Simulation summary

1. gas-phase protolysis Pt(CH3)2(cod) + CH3CH2OH → Pt(CH3CH2O)(CH3)(cod) + CH4, cod: 1,5-cyclooctadiene: PW6B95-D3(BJ)//ωB97X-D3(BJ) (remark: the same calculation in ωB97M-V missed its lab check on transition metals' reaction enthalpies) ΔH<sub>rxn</sub> at 298 K -33.7 kJ/mol
2. gas-phase metathesis reaction Co(C5H7O2)2 + SiH<sub>2</sub>Cl<sub>2</sub> ⟶ Co(C5H7O2)Cl + SiH<sub>2</sub>ClOC(CH<sub>3</sub>)(CHC(CH<sub>3</sub>)(O)), acac: acetylacetonate: ωB97M-V//ωB97X-D3(BJ) (remark: not checked against measurements) ΔH<sub>rxn</sub> at 298 K 47.8 kJ/mol, Gibbs free energy of reaction at 100 °C and 1 bar 38.4 kJ/mol, Gibbs free energy of reaction at 200 °C and 1 bar 35.8 kJ/mol, Gibbs free energy of reaction at 300 °C and 1 bar 33.3 kJ/mol, Gibbs free energy of reaction at 400 °C and 1 bar 30.7 kJ/mol
3. gas-phase oxidative addition of GeH<sub>4</sub> to Rh(CH<sub>2</sub>CHCH<sub>2</sub>)(CO)<sub>2</sub> to form RhH(CH<sub>2</sub>CHCH<sub>2</sub>)(GeH<sub>3</sub>)(CO)<sub>2</sub>: PBE0-D3(BJ)//ωB97X-D3(BJ) (remark: the same calculation in ωB97M-V missed its lab check on transition metals' reaction enthalpies; a species has a lower, rearranged form) ΔH<sub>rxn</sub> at 298 K -21.3 kJ/mol
4. gas-phase abstraction MoHCp(CO)3 + Cl → MoCp(CO)3 + HCl: ωB97M-V//ωB97X-D3(BJ) (remark: this method missed its lab check on transition metals' reaction enthalpies) ΔH<sub>rxn</sub> at 298 K -147.2 kJ/mol, Gibbs free energy of reaction at 100 °C and 1 bar -160.7 kJ/mol, Gibbs free energy of reaction at 200 °C and 1 bar -164.1 kJ/mol, Gibbs free energy of reaction at 300 °C and 1 bar -167.3 kJ/mol, Gibbs free energy of reaction at 400 °C and 1 bar -170.3 kJ/mol